Computed values

ReMoS4, atomically thin sheet, -0.8% biaxial strain in its plane / DFT-PBE / work function Φ 4.51 eV